Computed values

zinc-blende HgSe in F-43m, face: (2 1 0) | r²SCAN+rVV10 | relative area of the {210} form in the equilibrium morphology 0.0 %
MoTa<sub>2</sub> (102) in No. 139 | r²SCAN | vacuum work function 4.34 eV
Al<sub>2</sub>CTe in No. 122, interstitial Ni atom (Ni<sub>i</sub>) | the study of a defect (r²SCAN, against HSE06's band edges) | formation energy of the defect with the Fermi level at mid-gap, under growth conditions that favour it 2.21 eV | interstitial formation energy at mid-gap (elemental reference) 1.19 eV
WPd7 in I4/mmm | r²SCAN | V/N 14.9 Å³/atom
AgGaMg<sub>2</sub>S<sub>4</sub> in No. 31, elements: metals | r²SCAN+rVV10 | formation energy E<sub>f</sub> of the most favorable swap defect between two different elements 0.43 eV
Sb4Se3S3 in Pmc21 | DD-r²SCANH with spin-orbit coupling | DD-r²SCANH direct–fundamental gap difference E<sub>g</sub>,dir − E<sub>g</sub> 0.10 eV
cuprostibite (Cu<sub>2</sub>Sb) | PBEsol | theoretical density 8.74 g/cm^3 | decomposition energy (negative if stable) 7 meV per atom | DOS at the Fermi level 0.29 per eV per atom; vs lab value: density = 8.42 g/cm³ (cuprostibite, calculated from cell, natural mineral, X-ray)
As<sub>2</sub>CsNi<sub>2</sub> in No. 12 | r²SCAN | ΔE<sub>f</sub> -0.47 eV per atom